Simulation summary

compound; symmetry; case; method; remark; defect formation energy [eV]
Sb2Te3; R-3m; neutral Te-site vacancy (V_Te) (6-fold site), 35-atom simulation cell, Sb-rich chemical potentials; PET-OMat-S+D3(BJ) (machine-learned potential); -; 1.47
Ti3CN2; P-3m1; neutral N-site vacancy (V_N), 24-atom simulation cell, with respect to the elemental phases; DFT (PBE); -; 2.53
Si3P4; I-43d; neutral P-on-Si antisite (P_Si), 28-atom simulation cell, Si-rich chemical potentials; MACE-MPA-0 (machine-learned potential); -; 0.83
ilmenite-type MnNiO3; R-3; neutral Ni vacancy, 40-atom cell, from the pure elements; DFT (PBEsol); -; 2.19
ThSbSe; P4/nmm; neutral Sb-site vacancy (V_Sb), 24-atom simulation cell, with respect to the elemental phases; MACE-MPA-0 (machine-learned potential); -; 0.87
SiO2; P2_13; neutral O-site vacancy (V_O) (site 1 of 2), 24-atom simulation cell, Si-rich chemical potentials; DFT (PBEsol); doubtful: it includes the strain energy of another functional's geometry; 0.91
6H-ZnS; -; neutral Zn-site vacancy (V_Zn) (site 3 of 3), 36-atom simulation cell, Zn-rich chemical potentials; revPBE+D3; doubtful: it includes the strain energy of another functional's geometry; 4.43
PdIr2; I4/mmm; neutral Ir-site vacancy (V_Ir), 27-atom simulation cell, Pd-rich chemical potentials; rev-vdW-DF2; doubtful: it includes the strain energy of another functional's geometry; 1.88